Calculated properties

Calculations on a SnCd₂O₄(110) slab (space group C2/m, No. 12) (12.5 Å thick film) with DFT (LDA) yield an ionisation energy of 6.56 eV.

Calculations on PbCa₃H₂ (space group Cmcm, No. 63) with HSEsol yield a calculated lowest direct band-gap energy E_dir of 0.475 eV.

With DFT (r2SCAN), we obtain for Al₃Zn₂NiY₃ (space group P6̄2m, No. 189) an average DOS within approximately ±0.4 eV of the Fermi level of 0.591 states/eV per atom.

Calculations on a thin film exposing the (101̄0) face of AlCrTaC (ca. 8 Å thick, in the ordered crystal's own setting, outermost Al sites occupied by Si) with hybrid DFT (HSE06) yield an average DOS within approximately ±0.2 eV of the Fermi level of 0.233 states/eV per atom, a spin polarization near the Fermi level of -17.22 % and a maximum local spin moment of 2.838 Bohr magnetons.

Calculations on a substitutional bismuth impurity at the rhodium site in RhZnF₆ (space group R3̄, No. 148) (1 out of 4) with HISS yield a calculated occupied-unoccupied gap of 0.892 eV, a total magnetic moment per cell of 4 Bohr magnetons and a maximum local spin moment of 0.719 Bohr magnetons.

With DFT (r2SCAN), we obtain for a neutral selenium-site vacancy (next to 2 V) in VCsSe₃ (space group C222₁, No. 20) (supercell size: 40 atoms) a calculated occupied-unoccupied gap of 0.000 eV.

Calculations on an AuPtCa₂(010) slab (space group P2₁/m, No. 11) (4.4 Å thick film) with DFT-PBEsol yield a surface energy per unit area of 0.94 J/m².

Calculations on an AuMgBa(101) slab (space group P4/nmm, No. 129) (11.9 Å thick film) with vdW-DF3-opt1 (remark: doubtful: it includes the strain energy of another functional's geometry) yield a surface energy per unit area of 0.72 J/m².

Calculations on a substitutional antimony impurity at the mercury site in HgMg₂S₃ (space group Fdd2, No. 43) (1 out of 4) with DFT (r2SCAN) yield a total magnetic moment per cell of 1 Bohr magnetons and a maximum local spin moment of 0.312 Bohr magnetons.

With BEEF-vdW, we obtain for a substitutional calcium impurity at the copper site in Al₃Cu₂ (space group P3̄m1, No. 164) (1 out of 12) an average DOS within approximately ±0.4 eV of the Fermi level of 0.297 states/eV per atom.

With DFT (r2SCAN), we obtain for a substitutional silicon impurity at the antimony site in InCdSbTe (space group R3m, No. 160) (1 out of 7) a cell length a of 4.590 Å, a c-axis lattice parameter of 22.74 Å, a ⟨dNN⟩ (dopant site, 4-fold coordination) of 2.584 Å and a ΔV_atom/V_atom of -1.942 %.

With r²SCAN+D3(BJ)+SOC, we obtain for an InIr₂Nb₂(100) slab (space group P4/mbm, No. 127) (3.8 Å thick film) a work function of 4.39 eV.

With DFT (LDA), we obtain for a substitutional hafnium impurity at the gallium site (4-fold site) in Ga₂Ca₂O₅ (space group Ima2, No. 46) (1 out of 8) (remark: doubtful: it includes the strain energy of another functional's geometry) a ΔE_sub of -1.78 eV.

Calculations on a neutral niobium-site vacancy (site 2 of 5) in FeWNb₁₄ (space group P4/mmm, No. 123) (relative to the pure elements, supercell of 32 atoms) with DFT-PBEsol yield a formation energy E_f of 2.30 eV.

With DFT (r2SCAN), we obtain for PbAgDy (space group P6₃mc, No. 186) a magnetization M of 1.61 Bohr magnetons per atom.

With DFT-PBEsol, we obtain for neutral oxygen at an interstitial site in ordered Hf₀.₈₇₅Ti₀.₁₂₅C (space group P4/mmm, No. 123) (relative to the pure elements, supercell of 32 atoms) a formation energy E_f of 0.72 eV.